DFT results

| Formula | Symmetry | System | Theory | Mean distance to the nearest neighbour [Å] | Distance between the film's outermost nuclei [Å] | Shortest distance between two atoms [Å] |
|---|---|---|---|---|---|---|
| Ga2Al2As3Sb | R3m | (11-20) surface, 10.4 Å film | DFT-PBE | 2.499 | 9.403 | 2.445 |